Computed values

GGA-PBEsol predicts that randomly distributed Mg_Ti substitutional defects in TiSi2 (titanium disilicide) (Fddd) (c = 6.2/100 per lattice site, or 19% relative to Ti sites only) has a d_min(Mg–Mg) of 3.10 Å, a minimum Mg–Ti nearest-neighbor distance of 3.07 Å, a minimum Mg–Si nearest-neighbor distance of 2.57 Å, a d_min(Ti–Ti) of 3.12 Å, a minimum Ti–Si nearest-neighbor distance of 2.48 Å and a d_min(Si–Si) of 2.44 Å.